{"compound": "ordered Hf0.5Zr0.5O2", "space_group": "Pc", "system": "H–Ta defect pair (H_i–Ta_Hf), total spin moment of 0 μB in the 0 charge state and 1 μB in the -1 charge state, with a metastable structure in the -1 charge state", "method": "r2SCAN", "remark": "such energies were too low in their lab check", "vertical defect-to-conduction-band transition energy, initial charge -1 [eV]": 1.18}
{"compound": "diamond-cubic Ge", "space_group": "Fd-3m", "system": "Bi on Ge's site next to C on Ge's site, net spin 0 μB at charge +1 and 1 μB at charge 0", "method": "HISS", "remark": "such values missed their lab check", "vertical defect-to-conduction-band transition energy, initial charge 0 [eV]": 1.03}
{"compound": "tetragonal SrTiO3", "system": "substitutional Tc impurity at the Ti site (Tc_Ti), net magnetization 3 μB (q = 0), 2 μB (q = -1)", "method": "DD-r2SCAN", "remark": "depends on the cell's size; may include a distortion of the host itself; such values missed their lab check", "vertical defect-to-conduction-band transition energy, initial charge -1 [eV]": 0.85, "vertical transition energy for radiative hole capture, initial charge state -1 [eV]": 2.90}
{"compound": "α-Al2O3", "system": "H–Hf defect pair (H_i–Hf_Al), net magnetization 0 μB (q = 0), 1 μB (q = -1)", "method": "HSE06", "remark": "such energies were too low in their lab check", "vertical defect-to-conduction-band transition energy, initial charge -1 [eV]": 1.70, "vertical transition energy for radiative hole capture, initial charge state -1 [eV]": 6.42}
{"compound": "C-type Y2O3", "system": "H interstitial (H_i), net magnetization 0 μB (q = +1), 1 μB (q = 0)", "method": "HSE06", "remark": "one charge is never the lowest (negative U); such energies were too low in their lab check", "vertical defect-to-conduction-band transition energy, initial charge 0 [eV]": 1.92}
{"compound": "Ga1 In1 O4 Zn1", "space_group": "P2/m", "system": "O–Al defect pair (O_i–Al_Ga), ordered cation arrangement, net magnetization 1 μB (q = -1), 0 μB (q = -2), local-minimum rather than ground-state structure for q = -2", "method": "DD-r2SCAN", "remark": "one charge is never the lowest (negative U); the pair isn't bound at some charges; such values missed their lab check", "vertical defect-to-conduction-band transition energy, initial charge -2 [eV]": 2.52, "vertical transition energy for radiative hole capture, initial charge state -2 [eV]": 1.57}
{"compound": "wurtzite AlN", "system": "Al self-interstitial (Al_i), total spin moment of 0 μB in the +3 charge state and 1 μB in the +2 charge state, with a metastable structure in the +2 charge state", "method": "DD-r2SCAN", "remark": "one charge is never the lowest (negative U); such values missed their lab check", "vertical defect-to-conduction-band transition energy, initial charge +2 [eV]": 4.21, "vertical transition energy for radiative hole capture, initial charge state +2 [eV]": 2.44}
{"compound": "wurtzite GaN", "space_group": "P63mc", "system": "vacancy–P defect pair (v_N–P_N), net magnetization 1 μB (q = 0), 0 μB (q = -1)", "method": "r2SCAN", "remark": "such energies were too low in their lab check", "vertical defect-to-conduction-band transition energy, initial charge -1 [eV]": 0.73, "vertical transition energy for radiative hole capture, initial charge state -1 [eV]": 1.63}
{"compound": "m-HfO2", "system": "Ta–Ba defect pair (Ta_Hf–Ba_Hf), net magnetization 1 μB (q = +2), 0 μB (q = +1)", "method": "DD-r2SCAN", "remark": "the host also self-traps holes; such values missed their lab check", "vertical photoionisation energy for hole release from charge state +2 [eV]": 2.55}
{"compound": "CuAu-I ordered InGaAs2", "space_group": "P-4m2", "system": "Sb on Ga's site, net spin 0 μB at charge +2 and 1 μB at charge +1", "method": "DD-r2SCAN", "remark": "such values missed their lab check", "vertical defect-to-conduction-band transition energy, initial charge +1 [eV]": 0.39, "vertical transition energy for radiative hole capture, initial charge state +1 [eV]": 0.26, "vertical photoionisation energy for hole release from charge state +2 [eV]": 0.64}
{"compound": "rock-salt MgO", "system": "O self-interstitial (O_i), net magnetization 0 μB (q = 0), 1 μB (q = -1)", "method": "HISS", "remark": "a lower electronic state was found; one charge is never the lowest (negative U); such values missed their lab check", "vertical defect-to-conduction-band transition energy, initial charge -1 [eV]": 5.41, "vertical transition energy for radiative hole capture, initial charge state -1 [eV]": 2.40}
{"compound": "fluorite CaF2", "system": "substitutional La impurity at the Ca site (La_Ca), net magnetization 0 μB (q = +1), 1 μB (q = 0)", "method": "HISS", "remark": "such values missed their lab check", "vertical defect-to-conduction-band transition energy, initial charge 0 [eV]": 2.72, "vertical transition energy for radiative hole capture, initial charge state 0 [eV]": 7.88}